Simulation summary

r2SCAN meta-GGA predicts that Al4InAs4Sb (Imm2) has an incompressibility of 68 GPa.
HSE06 hybrid DFT predicts that ordered Cs1.5Rb0.5S (P-4m2) (under an applied pressure of 1.5 GPa) has a theoretical minimum direct band gap of 2.994 eV.
HSE06 hybrid DFT predicts that Zn2STe (R3m) has a theoretical band gap of 1.21 eV. In the lab, ZnS0.5Te0.5 (alloy) shows a band gap of 2.36 eV.
Stillinger-Weber (force field) gives ZnCd6Se7 (R3m) a lowest optical phonon frequency at Γ (imaginary shown as negative) of 27.94 1/cm.
PET-OMat-S (machine-learned potential) gives BaAuIn2Si (I4mm) a polycrystalline shear modulus in the Voigt-Reuss-Hill approximation of 25.73 GPa, a modulus of elasticity (Hill average) of 65.94 GPa, an elastic stiffness constant C11 of 71.90 GPa, an elastic stiffness constant C12 of 31.43 GPa, an elastic stiffness constant C13 of 41.28 GPa and an elastic stiffness constant C33 of 85.40 GPa.
AM05 predicts that ScGaAl2N4 (R3m) (remark: doubtful: it includes the strain energy of another functional's geometry) has a heat of formation of -1.29 eV/atom.
r2SCAN+D3(BJ) gives Pd2Rb3KO4 (Cm) (remark: doubtful: it includes the strain energy of another functional's geometry) an excess enthalpy over a mechanical mixture of Immm Rb2PdO2 and Immm K2PdO2 of 5.082 meV per atom.
r2SCAN meta-GGA predicts that Mg2SiO4 (Cmc2_1) (biaxially strained by +2.4% in the (001) plane, cell otherwise fixed) has a strain energy of 12.62 meV per atom and an average of the two in-plane principal stresses (tension taken as positive) of 8.823 GPa.